DFT results

According to rev-vdW-DF2//r²SCAN+rVV10, the reaction Ni* + 2 Cl* + 2 CO(g) → Ni vacancy + NiCl2(CO)2(g) at a top Ni atom (originally bonded to 5 Cl) on NiCl2(10-14) (1.44 nm² cell) (remark: not checked against measurements) has an overall reaction energy per atom removed of 0.45 eV.
At the ωB97M(2)//PBE0-D3(BJ) level, the gas-phase reaction RhCp(C2Me2)(CO) → RhCp(CO) + butyne (C2Me2: 2-butyne, butyne: 2-butyne) (remark: not checked against measurements; a ground state's spin is unsure) shows a bond strength as the dissociation enthalpy at T = 298 K of 196.3 kJ mol⁻¹.
According to r²SCAN-D4/SMD//B3LYP-D4, the aqueous cleavage of the Si-Ge bond of Si(GeH3)(OH)2-GeH3 (a cluster model of SiGe) by H3PO4 (3 further explicit waters, etchant at 1 mol/L, associative path) (remark: this method missed its lab check; in ωB97M-V/SMD it lies below a neighboring minimum, so is no barrier from that side) has a ΔG‡ for H transfer via TS3 measured from the separated reactants at 25 °C of 40.5 kJ mol⁻¹.
According to HSE06 on r²SCAN+rVV10 geometries, polar orthorhombic (Pca21) ZrO2 with Ti on 12.5% of the cation sites (stress-free, one quasi-random Zr28Ti4O64 cell, uniform polarization reversal through the tetragonal structure) has a computed VBM–CBM gap (at the transition state) of 4.68 eV.
According to r²SCAN + Boltzmann transport with a constant mean free path, rhombohedral AgInSe$_2$ [R$\bar{3}$m, rhombohedral] (cell and coordinates from the r²SCAN meta-GGA) (remark: this method missed its lab check; it has a gap, or nearly one, in some functional, so may be no metal; the lattice has imaginary phonons at 295 K in one or more functionals; the mean Hall coefficient's sign depends on the scattering that is assumed; the bands' parts of the mean Hall coefficient nearly cancel, so unequal scattering could change even its sign) has an ordinary Hall coefficient R$_0$ at 295 K in a weak field parallel to a (negative for electron-like carriers) of 10.6 ×10⁻¹⁰ m³/C, an ordinary weak-field Hall coefficient at 295 K with the field along the c axis (negative for electron-like carriers) of 26.5 ×10⁻¹⁰ m³/C and an ordinary R$_H$ at 295 K (low-field limit, directional average, negative if electron-like) of 15.9 ×10⁻¹⁰ m³/C.
According to DFT-LDA, wurtzite AlN doped with 4.17% B on the cation sites (σ = 0, single SQS configuration, Al$_{46}$B$_2$N$_{48}$) has a basal-plane static dielectric constant at fixed strain of 8.24 and a clamped static relative permittivity along the c axis of 9.67.
At the PBEsol ΔSCF on r²SCAN+rVV10 geometries level, a C atom (bonded to 2 C and S) of intact adsorbed PhSH on hydroxylated monoclinic HfO2(-111), with 2.3 terminal OH and 2.3 bridging OH per nm² (coverage 0.76 per nm²) (remark: its lab check passed, but had no case like this) shows a BE(C 1s) relative to E$_{vac}$ of the surface prior to adsorption (single-line experimental calibration) of 290.42 eV.
At the r²SCAN ΔSCF on r²SCAN+rVV10 geometries level, a surface Ni atom (bonded to 4 Si, and to Cl of the adsorbate; 0.2 Å above the adsorbate-free surface's top heavy atom; one of 2 alike) beside reacted WOCl4 (split into Cl3OW (on Ni and Si) and Cl (on Si)) on bare, unpassivated NiSi(010) (space group No. 62, Pnma setting, b shortest) (θ = 0.89 nm⁻²) (remark: its lab check passed, but had no case like this; the thin slab distorts; the surface is metastable, as it has a lower form; its calibration, in a metal, may not carry over; other products may be lower) shows an E$_B$(Ni 2p3/2) (E$_F$ = 0, calibrated to one experimental line) of 852.81 eV.
At the a mean-field microkinetic model on r²SCAN+rVV10//rev-vdW-DF2 (worse than guessing on published processes) level, the thermal ALD process for Mo$_3$Si with MoO$_2$Cl$_2$ as the first precursor and SiH$_2$Cl$_2$ as the second reactant on Si-terminated Mo$_3$Si(110) (doses: 10 Pa for 2 s then 100 Pa for 10 s, with 5 s purges) (remark: this model missed its lab check; some by-products' volatility is assumed; saturation is unsure, as dense layers rebuild the surface; no growth of Mo3Si, with solid SiO2 favoured; that may be false, as this functional puts deposition too far uphill) shows a net GPC (Mo, 400 °C) of 0.00 atoms/nm² and a net GPC (Si, 400 °C) of 0.00 atoms/nm².
According to DFT (PBEsol), a perovskite BaTiO$_3$ supercell of 8 formula units with 1 Ti replaced by Ca and 1 O removed (most favorable arrangement found, P1 symmetry, no external stress) (remark: not checked against measurements; a lower form of the perovskite cell exists; functionals give different space groups) has a lowest non-acoustic phonon frequency at the gamma point (39-atom cell, LO-TO splitting omitted) of 44 cm⁻¹ and a highest long-wavelength optical phonon frequency (39-atom cell, no longitudinal-transverse splitting) of 827 cm⁻¹.
At the LAK + Boltzmann transport with a constant relaxation time level, YWC2 [Pnma] (r2SCAN structure, axes b < a < c) (remark: the same calculation in r2SCAN missed its lab check on Hall coefficients for a constant mean free path; the mean Hall coefficient's sign depends on the scattering that is assumed; so anisotropic that a polycrystal's value can lie far from the mean) shows an ordinary Hall coefficient R$_0$ at 295 K in a weak field parallel to a (negative for electron-like carriers) of 1.59 ×10⁻¹⁰ m³/C, an ordinary R$_H$ at 295 K (H ∥ b, low-field limit, negative if electron-like) of -9.83 ×10⁻¹⁰ m³/C, an ordinary weak-field Hall coefficient at 295 K with the field along the c axis (negative for electron-like carriers) of 6.78 ×10⁻¹⁰ m³/C and an ordinary R$_H$ at 295 K (low-field limit, directional average, negative if electron-like) of -0.485 ×10⁻¹⁰ m³/C.
At the r2SCAN meta-GGA level, an O atom (bonded to 3 Ga; 3.94 Å from the defect) at interstitial H (charge +1; as a hydroxyl; nearest metals Ga at 2.3 Å, Ga at 2.4 Å, Ga at 2.5 Å, In at 3.1 Å and In at 3.2 Å) in amorphous ternary oxide containing indium and gallium in a mole ratio of 1 to 5 (remark: not checked against measurements; a learned potential made the glass; without the cell's charged background, about 0.2 eV higher per unit of positive charge; with the core hole its sign may differ) shows an initial-state ΔBE(O 1s) vs. the O mean in the defect-free film of 0.20 eV and an O 1s binding energy shift in the initial-state approximation, relative to the same atom without the defect of 0.16 eV.
According to ωB97X-D3(BJ), gaseous Co(NMe2)2 (name: bis(dimethylamido)cobalt) has a zero-point energy correction of 4.444 eV.
At the r²SCAN+rVV10 level, Hf$_{0.5}$Zr$_{0.5}$O$_2$:Mg (Pca2₁, 3.12% cation-site substitution, 1.56% of O sites vacant for charge balance) ((111) film, +2% biaxial strain, Zr$_{16}$Hf$_{15}$MgO$_{63}$ SQS cell, single domain, axis 1 = long axis, axis 3 ∥ P (fluorite reference)) (remark: not checked against measurements) shows an elastic stiffness C$_{44}$ of 77 GPa, an elastic stiffness C$_{55}$ of 64 GPa and an elastic stiffness C$_{66}$ of 103 GPa.
According to HSE06 + transition-state theory with a kT/h prefactor, ordinary oxygen site in the vicinity of the interface of amorphous Al$_2$O$_3$ on amorphous InGaZnO$_4$ (1.6 Å into the amorphous InGaZnO4 from interface 2, total charge +1, reaction: O-H → H on another O, sought towards the channel's middle) (remark: one path at one site in one model; an end point may not be fully relaxed; may include a change elsewhere in the stack; the products have a lower arrangement; not checked against measurements) has a log10(k$_{rev}$/s⁻¹) with zero-point energy correction at 125 °C of 8.5 and a log10(k$_{rev}$/s⁻¹) with zero-point energy correction at 400 °C of 10.5.
According to DFT-LDA, wurtzite AlN doped with 8.33% Y on the cation sites ((0001) film, -1% biaxial strain, one Al$_{44}$Y$_4$N$_{48}$ SQS) (remark: the same calculation in r2SCAN+rVV10 missed its lab check) has an ε$_{xx}$^∞ (x ⊥ c) of 4.75 and an extraordinary component of the high-frequency dielectric tensor, E ∥ c of 4.95.
At the rev-vdW-DF2 level, the reaction 3 Al(CH3CH(CH2)CH3)3(g) + Cu(P(CH3)3)Cp(g) → CuAl2(s) + Al(CH3CH(CH2)CH3)2Cp(g) + 7 CH3C(CH2)CH3(g) + P(CH3)3(g) + 7/2 H2(g) (remark: this method missed its lab check, putting depositions too far uphill) shows a ΔE$_{elec}$ of reaction of 3.68 eV, a Δ$_r$G at 200 °C, p$_i$ = 1 bar for every gas of -3.25 eV, a Δ$_r$G at 300 °C, p$_i$ = 1 bar for every gas of -4.47 eV and a Δ$_r$G at 400 °C, p$_i$ = 1 bar for every gas of -5.70 eV.
At the rev-vdW-DF2 level, SiH$_4$* → SiH$_3$* + H* on Mo(110) already carrying 10.7 × 10¹⁴ Si adatoms/cm² (surface cell area 1.12 nm²) (remark: not checked against measurements) shows a reaction energy E$_{rxn}$, non-interacting separate adsorbates of -1.01 eV.
At the HSE06 hybrid DFT level, an In$_{\mathrm{Al}}$ center in alpha-Al$_2$O$_3$ (charge -1, spin 1/2, about C3 symmetry, nucleus: In with 6 O at 2.10 to 2.34 Å, part of the defect and with the most spin) (remark: this charge is never the stable one) shows a quadrupolar coupling constant C$_Q$ of ¹¹⁵In of 154 MHz, an EFG asymmetry parameter η of 0.00, a Voronoi spin population of the atom of 0.403 electrons, a s-orbital spin population in the atom's PAW sphere of 0.355 electrons, a p-orbital spin population in the atom's PAW sphere of 0.021 electrons and an atomic d spin population ρ$_d$ (PAW sphere) of 0.005 electrons.
At the binary-encounter-Bethe (BEB) theory on Hartree-Fock orbitals with an ωB97M-V threshold level, gaseous AsI3 (name: arsenic triiodide) (remark: not checked against measurements) shows a maximum total ionisation cross section by electron impact of 19.2 Å² and an electron energy at which the ionization cross section peaks of 54 eV.
According to r2SCAN meta-GGA, wurtzite Zn0.67Mg0.33O with Ce on 2.08% of the cation sites and compensating vacancies on 2.08% of the cation sites (stress-free, one quasi-random Zn30Mg16CeO48 cell) (remark: the same calculation in HSE06 missed its lab check) has a computed VBM–CBM gap (counting any defect levels) of 1.42 eV.
According to LAK on r²SCAN geometries, an O atom (bonded to 1 Ga and 3 Zn; 3.70 Å from the defect) at an O vacancy (charge 0; the missing O was bonded to 1 Ga and 2 Zn; nearest metals Zn at 1.5 Å, Ga at 1.7 Å, Zn at 1.9 Å, Zn at 3.2 Å and Zn at 3.5 Å) in amorphous phase of InGaZnO$_4$ (3 K/ps quench) (remark: such values missed their lab check; a learned potential made the glass) has a ¹⁷O NMR quadrupolar coupling parameter C_Q of 2.16 MHz.
At the rev-vdW-DF2//r²SCAN+rVV10 level, MoOCl4 adsorbed on a full inhibitor layer of butanal (bound by butanal → C4H7O* + ½ H2; 5.6 per nm²), less one molecule per cell, on bare TiN(100) (1.78 nm² cell) (remark: not checked against measurements; its electronic state is in doubt; the adsorbed precursor is ionized, so this holds only at about one per cell) shows a molecular ΔE$_{ads}$ (negative for binding) of -1.32 eV.
At the r²SCAN+rVV10//rev-vdW-DF2 level, the reaction of surface-bound TiCl$_2$ with one hydrogen adatom to yield TiCl and HCl, both adsorbed, on the Si-terminated (210) face of TiSi (b axis shortest, a axis longest) (remark: this method puts whole depositions too far uphill) shows a reaction energy E$_{rxn}$, non-interacting separate adsorbates of 2.29 eV.
At the transition-state theory on HSE06-D3(BJ)//r²SCAN+rVV10 level, GeCl4 adsorbed on Si(100)-(2×1) with two H per dimer, one on each dimer atom (1.18 nm² supercell) (remark: not checked against measurements) shows a log10 of the rate constant for non-dissociative desorption in s⁻¹ at 150 °C of 11.3, a log10 of the rate constant for non-dissociative desorption in s⁻¹ at 250 °C of 12.2, a log10 of the rate constant for non-dissociative desorption in s⁻¹ at 350 °C of 12.8 and a log10 of the rate constant for non-dissociative desorption in s⁻¹ at 450 °C of 13.1.
At the r2SCAN meta-GGA level, interstitial fluorine in amorphous indium gallium oxide (In:Ga = 2:1) (q = -1, fluoride, d(F–In) = 2.21 Å, 2.22 Å, 2.65 Å) (remark: a learned potential made the glass) shows an ω$_{max}$ of the defect (harmonic, host fixed) of 312 cm⁻¹ and a net charge on that F (Bader partitioning) of -0.80 e.
At the PBE0-D3(BJ) level, the gas-phase reaction Bi(nPr)3 → Bi(nPr)2 + nPr (remark: not checked against measurements) shows a bond strength as the dissociation enthalpy at T = 298 K of 196.5 kJ mol⁻¹ and a ΔrS(298 K, 1 bar) of 204 J/(mol K).
At the HSE06 on r²SCAN+rVV10 geometries level, a free-standing (110) film of 4 cation layers cut from tetragonal (P42/nmc) ZrO2 (indexed on a 3.6 × 3.6 × 5.2 Å cell, in-plane lattice relaxed, with areas as cut, bare, held to its symmetry) (remark: not checked against measurements; keeps its phase only while its symmetry is held; the k-mesh can miss a band edge) shows an ionisation energy (mean of both faces) of 8.32 eV, a mean electron affinity of the two faces of 3.72 eV and a computed VBM–CBM gap (counting any surface states) of 4.60 eV.
According to r²SCAN + spin-orbit coupling + Boltzmann transport with a constant mean free path, K2Au3 [Immm] (r2SCAN structure, axes a < b < c) (remark: the same calculation in r2SCAN missed its lab check; a component's sign depends on the scattering that is assumed; so anisotropic that a polycrystal's value can lie far from the mean) has an ordinary Hall coefficient R$_0$ at 295 K in a weak field parallel to a (negative for electron-like carriers) of -5.30 ×10⁻¹⁰ m³/C, an ordinary R$_H$ at 295 K (H ∥ b, low-field limit, negative if electron-like) of -5.33 ×10⁻¹⁰ m³/C, an ordinary weak-field Hall coefficient at 295 K with the field along the c axis (negative for electron-like carriers) of 0.467 ×10⁻¹⁰ m³/C and an ordinary R$_H$ at 295 K (low-field limit, directional average, negative if electron-like) of -3.39 ×10⁻¹⁰ m³/C.
According to ωB97M-V//ωB97X-D3(BJ), the gas-phase reaction between MoO$_2$F$_2$ and H$_2$O yielding the addition product MoO(OH)$_2$F$_2$ (remark: not checked against measurements) has an activation enthalpy ΔH‡ at 298 K for the singlet pathway from isolated reactants of 58.0 kJ mol⁻¹.
At the binary-encounter-Bethe (BEB) theory on Hartree-Fock orbitals with an ωB97M-V threshold level, gaseous ZnCpEt (name: (cyclopentadienyl)(ethyl)zinc) (remark: not checked against measurements) shows a ⟨σ$_{ion}$ v⟩ for Maxwellian electrons at kT_e = 2 eV of 8e-16 m³/s, a ⟨σ$_{ion}$ v⟩ for Maxwellian electrons at kT_e = 3 eV of 5.1e-15 m³/s, a ⟨σ$_{ion}$ v⟩ for Maxwellian electrons at kT_e = 5 eV of 2.8e-14 m³/s and a ⟨σ$_{ion}$ v⟩ for Maxwellian electrons at kT_e = 10 eV of 1.4e-13 m³/s.
According to r2SCAN meta-GGA, a Ga atom (bonded to 4 O; 2.69 Å from the defect) at interstitial H (charge +1; as a hydroxyl; nearest metals Ga at 2.4 Å, Ga at 2.5 Å, Ga at 2.6 Å, Ga at 2.6 Å and Ga at 2.7 Å) in a-Ga$_2$O$_3$ (remark: not checked against measurements; a learned potential made the glass; without the cell's charged background, about 0.2 eV higher per unit of positive charge; with the core hole its sign may differ) has an initial-state ΔBE(Ga 1s) vs. the Ga mean in the defect-free film of 0.16 eV and a Ga 1s binding energy shift in the initial-state approximation, relative to the same atom without the defect of 0.28 eV.